rhombohedral C5Hf4Ti in R-3m / PBEsol+DMFT at 600 K with a fixed double counting, paramagnetic / paramagnetic DMFT band gap: 0.0 eV / mass renormalisation factor within DMFT: 1.01 / γ per formula unit (DMFT): 3.4 mJ/(mol K²) / largest DMFT instantaneous on-site magnetic moment (z component): 1.47 Bohr magnetons / largest PM-state long-lived site magnetic moment along one axis calculated with DMFT: 0.02 Bohr magnetons
Al2CS in P-3m1 / DFT-HSE06 / calculated direct gap Eg^dir: 4.07 eV